Formula, Space group, System, experimental value, Theory, Remark, Result
trigonal ordered GaP0.5Sb0.5, #156, -, -, DFT-PBE, -, theoretical density 4.796 g/cc; average nearest-neighbour interatomic distance 2.470 Å; a-axis length 4.133 Å; cell length c 6.838 Å; average distance from the P site to its 4 nearest neighbors 2.467 Å
tetragonal magnesium tantalate, #113, -, -, DFT-PBEsol, -, theoretical density 7.709 g/cc; average nearest-neighbour interatomic distance 1.925 Å; a-axis length 4.714 Å; cell length c 9.349 Å
rhombohedral CoAgCu2, #160, -, -, DFT-PBEsol, -, theoretical density 9.679 g/cc; average nearest-neighbour interatomic distance 2.525 Å; a-axis length 2.619 Å; cell length c 25.47 Å; average distance from the Co site to its 12 nearest neighbors 2.610 Å
orthorhombic TaOS, #31, -, -, DFT-PBEsol, -, theoretical density 8.310 g/cc; average nearest-neighbour interatomic distance 2.105 Å; a-axis length 3.098 Å; lattice constant b 5.643 Å; cell length c 5.234 Å; average distance from the S site to its 3 nearest neighbors 2.423 Å
orthorhombic ordered In0.5Ga0.5As0.5Sb0.5, #25, -, -, DFT-PBE, -, theoretical density 5.303 g/cc; average nearest-neighbour interatomic distance 2.627 Å; a-axis length 4.360 Å; lattice constant b 4.393 Å; cell length c 6.232 Å; average distance from the Ga site to its 4 nearest neighbors 2.624 Å
cubic perovskite BTO, -, under biaxial strain of -3% in the (110) plane, "unstrained BaTiO3 (cubic, Pm-3m): density 6.02 g/cm³", DFT-PBEsol, -, theoretical density 6.450 g/cc; average nearest-neighbour interatomic distance 2.105 Å; d_min(Ti–first shell) 1.926 Å; longest Ti bond length in the first coordination shell 1.975 Å; ε_⊥ (normal to the (110) plane) 1.854 %
cubic Pb2CaMoO6, #225, -, -, DFT-PBEsol, -, theoretical density 7.688 g/cc; average nearest-neighbour interatomic distance 2.138 Å; a-axis length 8.235 Å; average distance from the Pb site to its 12 nearest neighbors 2.916 Å
MnCd, Pm-3m, -, -, DFT-PBE, doubtful, theoretical density 7.833 g/cc
cubic LaGa3, #221, -, -, DFT-PBEsol, -, theoretical density 6.809 g/cc; average nearest-neighbour interatomic distance 3.108 Å; a-axis length 4.395 Å; average distance from the La site to its 12 nearest neighbors 3.108 Å
Cu5AgSn2, Pmm2, -, -, DFT-PBE, -, theoretical density 8.883 g/cc; average nearest-neighbour interatomic distance 2.675 Å; a-axis length 4.369 Å; lattice constant b 5.847 Å; cell length c 4.851 Å; average distance from the Ag site to its 12 nearest neighbors 2.872 Å
tetragonal BaAu2Se2, #139, -, -, DFT-PBEsol, -, theoretical density 9.796 g/cc; average nearest-neighbour interatomic distance 2.874 Å; a-axis length 4.152 Å; cell length c 13.55 Å; average distance from the Au site to its 4 nearest neighbors 2.760 Å
TiTaAlC, P-3m1, P-3m1 order with 17% unlike pairs, -, DFT-PBE, -, theoretical density 7.830 g/cc; average nearest-neighbour interatomic distance 2.324 Å; a-axis length 3.074 Å; cell length c 27.77 Å
tetragonal Ca2SnTiO6, #123, -, -, DFT-PBEsol, -, theoretical density 4.666 g/cc; average nearest-neighbour interatomic distance 2.093 Å; a-axis length 3.942 Å; cell length c 7.849 Å; average distance from the Ca site to its 12 nearest neighbors 2.784 Å
hexagonal TaMoCo6, #187, -, -, DFT-r2SCAN, -, theoretical density 11.46 g/cc; average nearest-neighbour interatomic distance 2.459 Å; a-axis length 5.087 Å; cell length c 4.077 Å; average distance from the Mo site to its 12 nearest neighbors 2.542 Å
cubic Fe5Pt3, #229, -, -, DFT-PBE, -, theoretical density 13.01 g/cc; average nearest-neighbour interatomic distance 2.617 Å; a-axis length 6.043 Å; average distance from the Pt site to its 8 nearest neighbors 2.617 Å
fcc rubidium, -, -, "Rb (cubic, Im-3m): density 1.53 g/cm³", DFT-PBEsol, -, theoretical density 1.638 g/cc; average nearest-neighbour interatomic distance 4.967 Å; a-axis length 7.025 Å; average distance from the Rb site to its 12 nearest neighbors 4.967 Å